DFT results

Q: What does ωB97M-V/SMD//B3LYP-D4 give for the aqueous oxidation of the Si-H bond of Si(AsH2)(SiH3)(OH)-H (a cluster model of silicon with arsenic) by peracetic acid (extra explicit H2O: 3, etchant: 1 mol/L, mechanism: one-step oxidation) (remark: this method missed its lab check)?
A: The relative electronic energy of the pre-reactive complex (separated reactants set to zero) is -42.0 kJ mol⁻¹, the electronic energy of the transition state relative to the separated reactants (Si-O forms, H-O forms, Si-H breaks, O-O breaks and H transfer) is 58.5 kJ/mol and the relative electronic energy of the product complex (separated reactants set to zero) is -494.2 kJ mol⁻¹.

Q: What does PBEsol ΔSCF on r2SCAN geometries give for a Hf atom (bonded to 7 O at 2.00 to 2.29 Å; 5.5 Å into the monoclinic HfO2(010) from the electrode's outer plane) in a stack of TiN(001)/m-HfO2(010)/TiN(001) stack with 3.7 extra O atoms per nm² (remark: atoms' shifts narrowly missed their lab check; one small model of the interface; the shift's zero is unsure by a few tenths of an eV; the frozen core made Hf's shifts 21% too large in test molecules)?
A: The E_B − ⟨E_B⟩ for Hf 4f (average taken in monoclinic HfO2(010), 3–5.5 Å from the metal) is -0.04 eV, the initial-state Hf 4f CLS vs. the mean line in m-HfO2(010) 3–5.5 Å from the metal is -0.11 eV and the final-state (screening) contribution to the Hf 4f binding energy shift with respect to the average in monoclinic HfO2(010) at 3–5.5 Å from the metal is 0.07 eV.